{"compound": "ordered Mg0.75Hg0.25O", "space_group": "Cmmm, no. 65", "system": "V_Mg, site 4f at 0.25 0.25 0.5", "method": "r2SCAN with HSE06 band edges", "remark": "further charges may be stable", "transition level ε(-2/-1) measured from the VBM [eV]": 0.67, "transition level ε(-2/-1) measured down from the CBM [eV]": 1.48}